rVV10 predicts that a neutral zinc antisite on the cadmium site (Zn_Cd) in CdSnZnO3 (P2_1/m) (supercell of 24 atoms) has a calculated widest band gap in the vicinity of the Fermi level of 0.276 eV and a calculated energy separation between the highest filled and lowest empty states of 0.276 eV.